According to r²SCAN, In2Al4PSb5 (space group Cm) (-3.6% biaxial strain in the (001) plane) has a mean in-plane stress, positive in tension of -4.812 GPa.
According to DFT-LDA, hcp Cu (space group P63/mmc) (+4.5% biaxial strain in the (0001) plane) (remark: doubtful) has a mean in-plane stress, positive in tension of 12.43 GPa.
According to HISS, Ni<sub>2</sub>Cu<sub>3</sub> (space group Immm, No. 71) ((100) plane strained biaxially by +2%, remaining dimensions unchanged) has a mean in-plane stress, positive in tension of 4.426 GPa.
At the DFT-LDA level, HgAsSb (space group P3m1, No. 156) (+2% (0001) biaxial strain) shows a mean in-plane stress, positive in tension of 1.319 GPa.